Calculated properties

| crystal | system | theory | length of each of the 3 shortest O–Zn contacts, counting neighbors of O and of its unrelaxed position [angstrom] | k_stretch(O–Zn) for the 3 nearest Zn neighbouring O or its starting site [eV/Å²] | d(O–Zn) for the 4th closest Zn atom among the neighbours of O and of its initial site [angstrom] | radial force constant for the 4th shortest O–Zn contact (counting Zn atoms neighbouring O or its unrelaxed site) [eV/Å²] |
|---|---|---|---|---|---|---|
| zinc telluride | O atom occupying a Te lattice site, neutral, O relaxed off the site | HSE06 | 1.96 | 6.2 | 3.79 | -0.4 |